Calculations on barium silver zirconium telluride (BaAg2ZrTe4) (space group No. 35) (+3% uniaxial strain parallel to [100]) with DFT (PBE) yield a calculated Eg^dir of 1.416 eV.